According to r2SCAN+rVV10, the monoclinic Zr2CuGa3 (40-1) surface (Cm, No. 8) has a surface energy per unit area of 1.98 J/m².
At the r2SCAN+rVV10 level, the (10-17) surface of CsBiTe2 (R-3m) shows a surface energy per unit area of 0.33 J/m².
According to GGA-PBEsol, the tetragonal ScNb2Al4 (001) surface (I4/mmm, No. 139) has a surface energy per unit area of 2.05 J/m².
At the r²SCAN level, the cubic Mg4Ag3Sn (211) surface (Im-3m, No. 229) shows a surface energy per unit area of 0.79 J/m².
At the r²SCAN level, the orthorhombic MgPd2Sn2 (113) surface (Pmmn, No. 59) shows a surface energy per unit area of 0.91 J/m².
According to r²SCAN, the (0001) surface of CaPdTeO6 (P-31c) has a surface energy per unit area of 0.97 J/m².
According to r2SCAN+rVV10, the orthorhombic Mg2ZnO3 (130) surface (Immm, No. 71) has a surface energy per unit area of 1.19 J/m².
At the r²SCAN level, the monoclinic Sc5SbTe5 (101) surface (C2/m, No. 12) shows a surface energy per unit area of 0.42 J/m².